DFT results

Crystal; Symmetry; Theory; Result
Sc3Pd12Sb; P4/mmm; r2SCAN meta-GGA; "nearest neighbours (Sc–Pd) 2.77 Å; nearest neighbours (Pd–Pd) 2.80 Å; nearest neighbours (Pd–Sb) 2.82 Å"
Cu3ZnAl2; P4/mmm; r2SCAN meta-GGA; volume 12.7 Å³ per atom
Rb2NaPaTe4; P2/m; r2SCAN+rVV10 shifted to the HSE06 gap; "refractive index at 589 nm (along b) 2.71; refractive index at 589 nm (at 41° from c) 2.62; refractive index at 589 nm (at 24° from a) 3.05"
Pb4MgTi2WO12; I4/mmm; r2SCAN meta-GGA; "energy above hull 26 meV/atom; cohesive energy 5.52 eV/atom; density 8.81 g/cm³; formation energy with spin-orbit coupling -2.223 eV/atom"